1. amorphous InGaZnO4 of low density (5.53 g/cm³), O atom (bonded to 3 In and 1 Zn; 3.03 Å from the defect) at an O vacancy (charge +2; the missing O was bonded to 3 In and 1 Ga; nearest metals Ga at 2.1 Å, In at 2.4 Å, In at 2.4 Å, In at 2.6 Å and In at 3.1 Å): HSE06 on r2SCAN geometries (remark: such values missed their lab check; a learned potential made the glass; the sign means little, as η is near 1) ¹⁷O C_Q 1.82 MHz
2. solid Ni(C6H14NO)2 (C6H14NO has SMILES CN(C)C(C)(C)C[O-]), molecular crystal, space group Pbca, 4 formula units per primitive cell: r2SCAN-D4//rev-vdW-DF2 (remark: the same calculation in rev-vdW-DF2 missed its lab check on differences between like compounds) magnitude of the static lattice energy (vibrations neglected) 119.1 kJ/mol, enthalpy of sublimation at 298 K 114.3 kJ/mol, D4 vdW part of the vibrationless sublimation energy 72.4 kJ/mol
3. ZnEt2 adsorbed on bare Si0.5Ge0.5(100), with buckled dimers (p(2×2)), coverage 0.82 per nm², intact: r2SCAN+rVV10 (remark: one random arrangement of the alloy; at best metastable, as a reacted form is lower in r2SCAN+rVV10) shortest interfacial Zn-Ge bond, adsorbate Zn to substrate Ge 2.79 Å, maximum change in Zn–C bond length upon adsorption 0.023 Å
4. free-standing (001) slab of monoclinic (P21/c) ZrO2 with 6 cation layers, with 3 H2O taken up on each face per 27 Å² cell: r2SCAN on r2SCAN+rVV10 geometries (remark: not checked against measurements; some molecules are loosely bound and turn easily; sensitive to the arrangement of H) absolute vacuum-level difference between the two surfaces 0.96 eV
5. Cu(100) slab, initially bare, with H surface coverage of 11.8 atoms per square nanometre, 1.01 nm² cell: rev-vdW-DF2//r2SCAN+rVV10 (remark: r2SCAN+rVV10 missed its lab check on level shifts) E_vac − EF 4.91 eV, work-function difference, modified minus unmodified surface 0.15 eV
6. w-GaN:Lu with Lu at 33.3% of cation sites, (0001) film at -1% biaxial strain, one quasi-random Ga32Lu16N48 cell: r²SCAN (remark: not checked against measurements) basal-plane static dielectric constant at fixed strain 10.31, static dielectric constant along c at fixed strain 12.41
7. 2H-aluminium nitride, C incorporated on the N sublattice, charge +1, spin 1, about C1 symmetry, nucleus: Al with 3 N at 1.86 to 1.89 Å and 1 C at 1.97 Å, 1.97 Å from the atom with the most spin: PBEsol on HSE06 geometries Voronoi spin population of the atom 0.010 electrons
8. Ni(Me-amd)2 adsorbed on Al/Ni-terminated NiAl(110) precovered with 21.9 Ni per nm², 1.64 nm² cell, Me-amd: N,N'-dimethylacetamidinate: rev-vdW-DF2 (remark: the surface itself rearranges; the program warned about an electronic state) nearest-neighbour N_ads–Ni_surf distance 1.89 Å, nearest-neighbour C_ads–Ni_surf distance 2.02 Å, largest Ni-N bond length inside the adsorbate 1.95 Å, largest C-N bond length inside the adsorbate 1.47 Å, carbon–carbon bond length in the adsorbate 1.49 Å